Computed values

pyrite-type MnSe2 [Pa-3] | revPBE+D3 (remark: D3 may have made this false) | formation energy -0.55 eV/atom [expt.: formation enthalpy -180.5 kJ/mol, or -0.6236 eV/atom (single crystal, 298.15 K, recalculated from 630-760 K with estimated heat capacity, emf)]